Q: What does r²SCAN give for one additional C atom incorporated in an amorphous Ta4N matrix (in one cell, at the highest saddle of the easiest endless path, with nearby atoms Ta 2.03, Ta 2.04, Ta 2.25, Ta 2.26, Ta 2.28 Å away) (remark: a learned potential made the glass)?
A: The Bader atomic charge q(C) is -1.77 e, the approximate partial volume of C is 7.5 Å3 and the maximum host-atom displacement (Ta atom) is 0.34 Å.

Task: estimate the r2SCAN on r2SCAN+rVV10 geometries result for a C atom (bonded to 2 H, C and P) of intact adsorbed BuPO3H2 on non-crystalline Al2O3 carrying 7.2 OH per nm² of surface (adsorbed at a surface density of 0.45 × 10¹⁴ per cm²) (remark: one small patch, and a learned potential made the glass; the surface is metastable, as it has a lower form).
Answer: Bader charge on C in the ground state -0.63 e, Bader atomic charge q(C) in the core-hole final state, hole charge counted -1.37 e and gain in QTAIM electron population of the adsorbate due to the core hole (exaggerates the charge transfer) 0.10

Q: What does r2SCAN on r2SCAN+rVV10 geometries give for a surface C atom (bonded to 3 H, and to B of the adsorbate; 0.3 Å below the adsorbate-free surface's top heavy atom) beside reacted BCl3 (split into CH3BCl2 (with CH3 from the slab, with no bond to the surface) and Cl (on Si)) on OSiMe3- and OH-terminated amorphous SiO2 (2.1 and 2.1 per nm², respectively) (adsorbed at a surface density of 0.69 × 10¹⁴ per cm²) (remark: one small patch, and a learned potential made the glass; the surface is metastable, as it has a lower form; other products may be lower)?
A: The Bader charge on C in the ground state is -0.70 e and the Bader atomic charge q(C) in the core-hole final state, hole charge counted is -1.44 e.

Task: estimate the r²SCAN result for Ti2AlC [P63/mmc] (MAX-phase structure).
Answer: q_Bader(C), 6-fold Ti-coordinated site -2.04 e, q_Bader(Ti), 3-fold C-coordinated site 1.42 e and net Bader charge of Al on the site with 6 Ti and 6 Al nearest neighbors -0.80 e

Task: estimate the r²SCAN result for the complex formed by As incorporated on the Si sublattice and Al incorporated on the Si sublattice in 4H-silicon carbide (4H, Q = 0, Si–C bonds of 1.89–1.90 Å (4 bonds) at one Si site and 1.88–1.89 Å (4 bonds) at the other).
Answer: net Bader charge of one carbon atom located 1.2 Å from the centre of the defect -2.27 e, 2-atom average QTAIM charge for the lower-valued of 2 kinds of C site 2.5 Å from the defect centre -2.79 e, average Bader charge of 2 C atoms 2.5 Å from the defect center (higher-valued of 2 types at that distance) -2.25 e, q_Bader(C) for one atom 3.3 Å from the defect center (lower of 2 distinct values at this distance) -2.79 e, Bader charge on a single C atom at 3.3 Å from the defect centre, the higher of 2 distinct values there -2.27 e and average net Bader charge of 2 silicon atoms at a distance of 3.4 Å from the defect centre 2.74 e

Task: estimate the r2SCAN on r2SCAN+rVV10 geometries result for a C atom (bonded to 2 O and C, and to O of the surface) of intact adsorbed CF3COOH on clean m-HfO2(-111) (adsorbed at a surface density of 0.76 × 10¹⁴ per cm²) (remark: at best metastable, as a reacted form is lower; a bond of the surface opens).
Answer: Bader charge on C in the ground state 1.74 e, Bader atomic charge q(C) in the core-hole final state, hole charge counted 0.55 e and gain in QTAIM electron population of the adsorbate due to the core hole (exaggerates the charge transfer) 0.72

Task: estimate the r2SCAN on r2SCAN+rVV10 geometries result for a C atom (in CH3; bonded to 3 H, and to Ge of the surface) of reacted InMe3 (split into CH3In (on Ge and Si), CH3 (on Ge) and CH3 (on Si)) on pristine Si0.5Ge0.5(100) with buckled dimers in a p(2×2) arrangement (adsorbed at a surface density of 0.82 × 10¹⁴ per cm²) (remark: one random arrangement of the alloy; other products may be lower).
Answer: Bader charge on C in the ground state -0.44 e, Bader atomic charge q(C) in the core-hole final state, hole charge counted -1.20 e and gain in QTAIM electron population of the adsorbate due to the core hole (exaggerates the charge transfer) 0.41

Q: What does r2SCAN on r2SCAN+rVV10 geometries give for a C atom (bonded to O and 2 C) of intact adsorbed hexafluoroacetylacetone (enol) on pristine InP (110) facet (adsorbed at a surface density of 0.68 × 10¹⁴ per cm²)?
A: The Bader charge on C in the ground state is 0.63 e, the Bader atomic charge q(C) in the core-hole final state, hole charge counted is -0.49 e and the gain in QTAIM electron population of the adsorbate due to the core hole (exaggerates the charge transfer) is 0.37.

Q: What does r2SCAN on r2SCAN+rVV10 geometries give for a C atom (bonded to O and 2 C, and to C of the surface; one of 2 alike) of intact adsorbed acetylacetone (enol) on symmetrically dimerized bare diamond(100)(2×1) surface (adsorbed at a surface density of 0.99 × 10¹⁴ per cm²) (remark: at best metastable, as a reacted form is lower)?
A: The Bader charge on C in the ground state is 0.59 e, the Bader atomic charge q(C) in the core-hole final state, hole charge counted is -0.45 e, the gain in QTAIM electron population of the adsorbate due to the core hole (exaggerates the charge transfer) is 0.70 and the range of initial-state C 1s core-level shifts among like atoms (max − min) is 0.23 eV.

Q: What does r2SCAN on r2SCAN+rVV10 geometries give for a C atom (in C5H12CuNO; bonded to H, O and 2 C) of the adsorbed product of the step Si-H* + Cu(dmap)2 → Si-Cu(dmap)* + Hdmap (dmap = 1-dimethylamino-2-propoxo) on H-terminated Si(100)-(2×1) (one H per dimer atom) (adsorbed at a surface density of 0.85 × 10¹⁴ per cm²) (remark: the product may have lower forms)?
A: The Bader charge on C in the ground state is 0.64 e, the Bader atomic charge q(C) in the core-hole final state, hole charge counted is -0.50 e and the gain in QTAIM electron population of the adsorbate due to the core hole (exaggerates the charge transfer) is 0.25.

Task: estimate the r2SCAN on r2SCAN+rVV10 geometries result for a C atom (in CH3; bonded to 3 H, and to Si and Co of the surface) of reacted InMe3 (split into CH3In (on Co and Si), CH3 (on Co and Si) and CH3 (on Si)) on clean CoSi2(111) surface with Si–Co–Si trilayer termination (adsorbed at a surface density of 0.91 × 10¹⁴ per cm²) (remark: other products may be lower).
Answer: Bader charge on C in the ground state -0.78 e, Bader atomic charge q(C) in the core-hole final state, hole charge counted -1.39 e and gain in QTAIM electron population of the adsorbate due to the core hole (exaggerates the charge transfer) 0.54

Task: estimate the r2SCAN on r2SCAN+rVV10 geometries result for a C atom (in C8H10O2Ru; bonded to 2 H, C and Ru; one of 2 alike) of the adsorbed product of the step Ru(dmbd)(CO)3 → Ru(dmbd)(CO)2* + CO* (dmbd = 2,3-dimethylbutadiene) on clean Ta(110) (adsorbed at a surface density of 0.81 × 10¹⁴ per cm²) (remark: the product may have lower forms).
Answer: Bader charge on C in the ground state -0.17 e and range of initial-state C 1s core-level shifts among like atoms (max − min) 0.14 eV

Q: What does r²SCAN give for one C atom captured by the Zr monovacancy in zirconium diboride (ZrB2) [P6/mmm, No. 191] (C adjacent to 3 B, with B of the host shifted off the regular lattice sites)?
A: The q_Bader(C) is -2.04 e and the Bader atomic volume of carbon is 12.6 Å3.

Q: What does r2SCAN on r2SCAN+rVV10 geometries give for a C atom (in C7H9; bonded to 3 C, and to Ru of the surface) of the adsorbed product of the step Ru(EtCp)2 → Ru(EtCp)* + EtCp* on clean Ru(0001) (adsorbed at a surface density of 0.99 × 10¹⁴ per cm²) (remark: the product may have lower forms)?
A: The Bader charge on C in the ground state is -0.13 e, the Bader atomic charge q(C) in the core-hole final state, hole charge counted is -1.17 e and the gain in QTAIM electron population of the adsorbate due to the core hole (exaggerates the charge transfer) is 0.86.

Task: estimate the r²SCAN result for the complex formed by Sn incorporated on the In sublattice and C incorporated on the As sublattice in CuAu-I ordered InGaAs2 [P-4m2, No. 115] (In and Ga in alternate (001) planes (the real alloy is mostly random), charge 0, atom: C with 2 Ga at 2.07 Å, 1 Sn at 2.21 Å and 1 In at 2.29 Å, part of the defect).
Answer: ground-state Bader charge of C -1.23 e

Q: What does r2SCAN on r2SCAN+rVV10 geometries give for a C atom (in C12H33HfN4; bonded to 3 H and N; C-N 1.48 Å) of reacted Hf(NEtMe)4 (turned into C12H33HfN4 (with H from the slab, on O)) on hydroxylated bixbyite In2O3(111), with 3.4 bridging OH per nm² (coverage 0.56 per nm²) (remark: other products may be lower)?
A: The Bader charge on C in the ground state is 0.28 e, the Bader atomic charge q(C) in the core-hole final state, hole charge counted is -0.81 e and the gain in QTAIM electron population of the adsorbate due to the core hole (exaggerates the charge transfer) is 0.11.